Computed values

Q: What does HSEsol give for a two-dimensional (2D) nanosheet of chromium(III) chloride (CrCl₃)?
A: The largest spin moment on one atom is 2.976 μB.

Task: estimate the DFT (PBE) result for CdMnTi2O6 [R3] (+0.75% biaxial strain in the (0001) plane).
Answer: largest spin moment on one atom 4.019 μB, energy relative to the unstrained cell 1.276 meV/atom and mean in-plane stress, positive in tension 2.488 GPa

Task: estimate the LAK result for TiVO₃ [R3c].
Answer: largest spin moment on one atom 2.095 μB

Task: estimate the rSCAN result for a two-dimensional (2D) nanosheet of CoC₂N₂S₂ (+3% in-plane biaxial strain).
Answer: largest spin moment on one atom 0.861 μB